crystal & space group & functional & result \\
\hline
CaY$_2$Zr$_3$N$_6$ & C2/m & DFT-r2SCAN & Ca 3d PDOS at E$_F$ (states/eV/Ca atom) 0.13; Y 4d PDOS at E$_F$ (states/eV/Y atom) 0.29; Zr 4d PDOS at E$_F$ (states/eV/Zr atom) 0.38; N 2p PDOS at E$_F$ (states/eV/N atom) 0.071 \\
K$_2$Fe(AsO$_4$)$_2$ & P$\bar{3}$ & r2SCAN+U & computed electronic band gap 0.62 eV \\